We ran r²SCAN+rVV10 on CuBr-IV and found that its elastic tensor component C11 is 57.5 GPa, its elastic tensor component C12 is 14.8 GPa, its elastic tensor component C13 is 17.5 GPa, its elastic tensor component C33 is 25.0 GPa, its elastic tensor component C44 is 12.5 GPa and its elastic tensor component C66 is 5.6 GPa.

When Sc4Ir3Zn intermetallic (space group I4/mmm) is calculated with r²SCAN, the Sc-3d N(E_F) per eV per Sc atom is 0.35, the Ir-5d N(E_F) per eV per Ir atom is 0.19 and the Zn-3d N(E_F) per eV per Zn atom is 0.016.

When Pd12AuIn3 intermetallic (space group P4/mmm) is calculated with r²SCAN, the plasma energy is 4.01 eV, the rms electron group velocity at E_F is 3.80 ×10⁵ m/s, the ρ·λ is 14.6 ×10⁻¹⁶ Ω m², the lowest free-carrier plasma energy is 3.59 eV, the largest principal plasma frequency is 4.20 eV and the ρλ product along the best axis is 13.4 ×10⁻¹⁶ Ω m².

We ran r²SCAN on La2Cu4Zn5 intermetallic (space group Fmmm) and found that its volume is 17.6 Å3/atom.

We ran r²SCAN on Eu2YbTaO6 (europium ytterbium tantalum oxide) (space group C2/m) and found that its average volume of europium atoms by Bader partitioning is 17.6 Å^3, its average volume of ytterbium atoms by Bader partitioning is 12.5 Å^3, its average volume of tantalum atoms by Bader partitioning is 8.9 Å^3 and its average volume of oxygen atoms by Bader partitioning is 13.6 Å^3.

We ran r²SCAN on ordered Zr3Ga0.5Al0.5 (space group P-6m2) and found that its ΔE_f is -0.31 eV per atom.

We ran r²SCAN on MoMnGaC (space group P-6m2) and found that its nearest-neighbour Mn–C distance is 2.00 Å, its nearest-neighbour Mo–C distance is 2.11 Å, its nearest-neighbour Mn–Ga distance is 2.66 Å and its nearest-neighbour Mo–Ga distance is 2.76 Å.

We ran r²SCAN+rVV10 on C18H9Cl3N6O3 (space group P-1) and found that its average volume of carbon atoms by Bader partitioning is 8.9 Å^3, its average volume of hydrogen atoms by Bader partitioning is 6.2 Å^3, its average volume of oxygen atoms by Bader partitioning is 14.2 Å^3, its average volume of nitrogen atoms by Bader partitioning is 15.9 Å^3 and its average volume of chlorine atoms by Bader partitioning is 30.7 Å^3.

When Ca2IrPd3Sn4 (space group P-4m2) is calculated with r²SCAN, the elastic tensor component C11 is 114 GPa, the elastic tensor component C12 is 58.3 GPa, the elastic tensor component C13 is 87.9 GPa, the elastic tensor component C33 is 142 GPa, the elastic tensor component C44 is 27.8 GPa and the elastic tensor component C66 is 23.3 GPa.

We ran r²SCAN on Sc2Ti4Al3N3 (scandium titanium aluminum nitride) (space group C2/c) and found that its shear modulus of elasticity is 109 GPa, its Young modulus is 260 GPa, its lateral contraction ratio ν is 0.20, its calculated density is 4.00 g/cm^3, its bulk modulus is 144 GPa and its universal anisotropy is 0.08.

We ran r²SCAN+rVV10 on Ba6GaSb2 (space group P-62m) and found that its total spin moment (SOC included) is 0.85 μB per formula unit.

When Na3MoO3F3 (space group R3) is calculated with r²SCAN, the shear modulus of elasticity is 26.5 GPa, the Young modulus is 67.7 GPa, the lateral contraction ratio ν is 0.28, the calculated density is 3.42 g/cm^3, the bulk modulus is 50.6 GPa and the universal anisotropy is 0.25.